First-principles data

crystal & symmetry & case & theory & remark & result \\
\hline
Ga4Au3AgO8 & #166 & - & r²SCAN+D3(BJ) & - & theoretical smallest direct gap 0.528 eV \\
MoTl2Br5I & #107 & - & LDA & - & magnetic moment 0.2 μB/atom \\
Mo3GaC2 & P63/mmc & - & HSE06 & - & theoretical band gap 0.0 eV \\
Sc2Si4O11 & #2 & -0.8% [100] uniaxial strain & evGW@r²SCAN & - & theoretical smallest direct gap 8.287 eV \\
Ti2V2C3 & R3m & +1% biaxial strain in the (0001) plane & GFN1-xTB (tight binding) & - & energy relative to the unstrained cell 2.762 meV/atom; mean in-plane stress, positive in tension 3.099 GPa \\
IrPt8 & I4/mmm & - & SevenNet-0 (machine-learned potential) & - & bulk modulus 247 GPa \\
Li6TeO6 (lithium orthotellurate) & #148 & - & r²SCAN & - & formation energy -2.0 eV/atom \\
PTe & #63 & - & SevenNet-l3i5 (machine-learned potential) & doubtful: it includes the strain energy of another functional's geometry & formation energy 0.4 eV/atom \\
CoLi2Sr2O2Se2 & #139 & - & PBEsol & - & theoretical band gap 0.0 eV \\
Mo2V7 & #12 & - & r²SCAN & - & lattice constant a 9.510 Å; lattice constant b 3.028 Å; lattice constant c 9.072 Å; density 7.333 g/cm³; mean distance to the nearest neighbour 2.591 Å; β of the conventional cell 108.1 ° \\
PtAlW2 & #47 & - & r²SCAN-L & - & volume 15 Å³/atom \\
Cr3WV4N4 & #38 & - & PBEsol & - & bulk modulus 312 GPa \\
NiPt2Fe3 & #12 & - & HSE06 & - & density of states within about 0.2 eV of the Fermi level 0.317 states/eV per atom; spin polarisation near the Fermi level -29.81 %; largest spin moment on one atom 3.514 μB \\
Zr2Ba2O5 & #123 & - & LDA & - & bulk modulus 129 GPa \\
PbIrBa & #129 & 4 GPa & PBEsol & - & density of states within about 0.2 eV of the Fermi level 0.707 states/eV per atom \\
AlTeS & #14 & - & PET-OMAD-S (machine-learned potential) & - & lowest optical phonon at the zone centre (negative if imaginary) 34.73 cm⁻¹ \\